DFT results

| crystal | space group | system | theory | remark | result |
|---|---|---|---|---|---|
| ZrNbSi2O8 | I-4m2, no. 119 | +1.5% (110) biaxial strain | PET-OMAD-S (machine-learned potential) | - | strain energy 4.515 meV/atom; mean in-plane normal stress in the tension-positive convention 4.385 GPa |
| B2 PdCu | - | -2% (001) biaxial strain | SevenNet-0 (machine-learned potential) | - | strain energy -0.862 meV/atom; mean in-plane normal stress in the tension-positive convention 0.515 GPa |
| AlScYN3 | P3m1, no. 156 | -2.4% (10-10) biaxial strain | PBEsol | - | strain energy 17.95 meV/atom; mean in-plane normal stress in the tension-positive convention -10.84 GPa |
| α-Ga4GeO8 | C2/m | +2.25% shear strain between [010] and [001] | GFN1-xTB (tight binding) | - | strain energy 0.925 meV/atom; shear stress τ 1.136 GPa |
| HgSnTeSe | - | two-dimensional structure, uniaxial ΔL/L0 = +1.5% along the in-plane direction orthogonal to a shortest lattice vector | PET-OMat-S (machine-learned potential) | - | strain energy 1.190 meV/atom; σ2D (uniaxial, tensile positive) 0.572 N/m |
| InGaPAs | Cm | +3% biaxial strain in the (001) plane, other dimensions held | PBE | - | strain energy 17.84 meV/atom; mean in-plane normal stress in the tension-positive convention 3.619 GPa |
| In6P3As2Sb | P3m1, no. 156 | -1% (0001) biaxial strain | MACE-MPA-0+D3(BJ) (machine-learned potential) | - | strain energy 1.956 meV/atom; mean in-plane normal stress in the tension-positive convention -1.127 GPa |
| tetragonal ZnF2 | - | +0.75% shear, axes [001] and [100] | PET-MAD-S 1.6+D3(BJ) (machine-learned potential) | - | strain energy 0.076 meV/atom; shear stress τ 0.281 GPa |
| SnSr2S4 | Ama2, no. 40 | -1% uniaxial strain parallel to [100] | r2SCAN | - | strain energy 0.358 meV/atom; axial stress under uniaxial loading (tensile positive) -0.389 GPa |
| rock-salt AlN | - | +0.8% (111) biaxial strain | MEAM (force field) | - | strain energy 2.336 meV/atom; mean in-plane normal stress in the tension-positive convention 5.351 GPa |
| Mo2W | Fmmm, no. 69 | -1% (100) biaxial strain | CHGNet 0.3.0 (machine-learned potential) | - | strain energy 2.544 meV/atom; mean in-plane normal stress in the tension-positive convention -2.474 GPa |
| ordered AlP0.6As0.4 | R3m, no. 160 | -1% uniaxial strain parallel to [0001] | MACE-MPA-0 (machine-learned potential) | - | strain energy 0.947 meV/atom; axial stress under uniaxial loading (tensile positive) -1.393 GPa |
| CuInSe2 | P3m1 | +2% biaxial strain in the (0001) plane | PET-MAD-S 1.6 (machine-learned potential) | - | strain energy 6.958 meV/atom; mean in-plane normal stress in the tension-positive convention 2.184 GPa |
| ordered Ge0.5Si2.5N4 | I-4, no. 82 | -3% uniaxial strain parallel to [110] | PET-MAD-S 1.6 (machine-learned potential) | - | strain energy 10.52 meV/atom; axial stress under uniaxial loading (tensile positive) -11.36 GPa |
| ordered Sn0.5Ge0.5O2 | P2/c, no. 13 | -3.6% biaxial strain in (100), no Poisson relaxation | PET-OMAD-S (machine-learned potential) | - | strain energy 42.66 meV/atom; mean in-plane normal stress in the tension-positive convention -19.48 GPa |
| zincochromite (Cr2ZnO4) | - | -1.2% (001) biaxial strain | rigid-ion Morse (force field) | not the ground state | strain energy 2.406 meV/atom; mean in-plane normal stress in the tension-positive convention -3.119 GPa |